DFT results

Sc8C4S2TeSe in Imm2
functional: HSE06
average volume per atom: 16.2 Å^3/atom

Na6CdGe2(010) in C2/m, film thickness 5.2 Å
functional: HSE12s
work function φ: 2.37 eV

V2In(110) in I4/mmm, film thickness 6.7 Å
functional: optB88-vdW
remark: doubtful: it includes the strain energy of another functional's geometry
γ_surf: 1.85 J/m2

Ti2NbRh3(110) in P4/mmm, film thickness 4.1 Å
functional: HSEsol+SOC
N(E) within ~0.2 eV of EF: 0.795 states/eV per atom

BaMnPF in P4/nmm, neutral missing Mn atom, supercell size: 32 atoms
functional: PBEsol
mean outward displacement of first-shell atoms from the defect site: -0.017 angstrom
largest displacement of a host atom: 0.102 angstrom

Sr2Ir(110) in Fm-3m, film thickness 10.1 Å
functional: HSE06
work function φ: 2.89 eV

Cu3In7 in Im-3m, neutral missing Cu atom, supercell size: 40 atoms
functional: HSE06
N(E) within ~0.4 eV of EF: 0.324 states/eV per atom

CaMn2NAs in Cmcm, neutral Mn-on-Ca antisite, supercell size: 30 atoms
functional: PBEsol
total magnetization of the cell: 5.072 Bohr magnetons
maximum spin magnetic moment on a single atom: 3.716 Bohr magnetons

V5GaAl2(100) in I4/mmm, film thickness 5.5 Å
functional: HSE06
work function φ: 4.50 eV

Y3PdIn2Al3 in P-62m
functional: r2SCAN
average volume per atom: 21.9 Å^3/atom

Ga2Al6As6BiSb in Cm
functional: r2SCAN
calculated density: 4.546 g cm⁻³
mean nearest-neighbor separation: 2.490 angstrom
unit cell dimension a: 28.04 angstrom
unit cell dimension b: 4.103 angstrom
cell length c: 7.101 angstrom
cell angle beta (conventional cell): 104.7 degrees

CaPtN in P42/mmc
functional: HSE06
N(E) within ~0.4 eV of EF: 0.240 states/eV per atom

IrNi3Ge2 in Pmc21, neutral missing Ni atom (4-fold site), supercell size: 24 atoms
functional: r2SCAN
mean outward displacement of first-shell atoms from the defect site: -0.113 angstrom
largest displacement of a host atom: 0.141 angstrom

K5PtAuO2 in P4/mmm, neutral H at an interstitial site, supercell size: 36 atoms
functional: HSEsol
calculated widest band gap in the vicinity of the Fermi level: 0.340 eV
calculated energy separation between the highest filled and lowest empty states: 0.000 eV
total magnetization of the cell: 1 Bohr magnetons
maximum spin magnetic moment on a single atom: 0.132 Bohr magnetons

RbCl2F in P4/mmm
functional: r2SCAN
average volume per atom: 27.0 Å^3/atom

La4NiGa3 in Pmm2, Zr substituting for La (9-fold site), 1 in 16
functional: AM05
remark: doubtful: it includes the strain energy of another functional's geometry
substitution energy E_sub: 0.41 eV